| Crystal | System | Theory | Remark | Isotropic ¹¹⁵In hyperfine coupling a [MHz] | Axial ¹¹⁵In hyperfine coupling b (A∥ = a + 2b) [MHz] |
|---|---|---|---|---|---|
| cubic In$_2$O$_3$ | N$_{\mathrm{i}}$, charge +1, spin 1, about C1 symmetry, nucleus: In with 5 O at 2.08 to 2.20 Å and 1 N at 2.25 Å, 2.25 Å from the atom with the most spin | DD-PBE0 on HSE06 geometries | the isotropic part lacks core polarization | 19.5 | 10.8 |